Calculated properties

Within r2SCAN+rVV10, Tl₄Ba₃O₅ [R3̄m] is found to have a calculated density of 8.33 g/cm^3 and a cohesive energy of 4.29 eV atom⁻¹.
Within PBE against the same mixture, Cu₂IrO₃ [C2/m] (compare: mixture) is found to have a formation energy from competing phases (GGA-PBE) of 101 meV per atom.
EuPt₂Al₂ [I4/mmm] was studied in r2SCAN, where its net magnetic moment μ equals 0.00 μB per atom.
Within r2SCAN+rVV10, monoclinic silver carbonate is found to have a modulus of rigidity of 19 GPa and a Young's modulus of 52 GPa.